Calculated properties

formula & case & theory & remark & activation barrier (from the adsorbed state) [eV] & transition-state energy (relative to the separated reactants) [eV] & reverse barrier (from the adsorbed products) [eV] & overall barrier (largest rise from any state to a later one, desorption included) [eV] \\
\hline
a-SiO$_{2}$ with 4.1 F atoms/nm² & etch step (*O)2SiF2 + HF(g) + H2O(g) → (*O)SiF3 + *OH + H2O(g) (HF breaking the Si-O back bond, with H2O as the proton's relay), at the Si that starts bonded to F at 1.56, F at 1.58, O at 1.60 and O at 1.61 Å, whose 1.61 Å bond breaks, 1.45 nm² cell & HSE06-D3(BJ)//r2SCAN+rVV10 & r2SCAN+rVV10 missed its lab check on barriers; one patch of a glass that a learned potential made; one site of one small amorphous model; the surface is metastable, as it has a lower form & 0.40 & -0.53 & 0.36 & 0.62 \\